Computed values

rev-vdW-DF2 predicts that the TiSi₂(131) surface step HN(CH₃)₂(ad) → N(CH₃)₂(ad) + H(ad) (Strukturbericht C54, Si/Ti-terminated, cell edges a < b < c) (remark: not checked against measurements) has an energy of reaction with all species adsorbed separately of 0.23 eV.
optB88-vdW//rev-vdW-DF2 predicts that the bond scission of adsorbed Nb(CH₃O)₂ that gives Nb(CH₃O)* and CH₃O* on the Si-terminated (101̄2) surface of NbSi₂ (remark: this method puts whole depositions too far uphill) has an energy of reaction with all species adsorbed separately of -0.29 eV.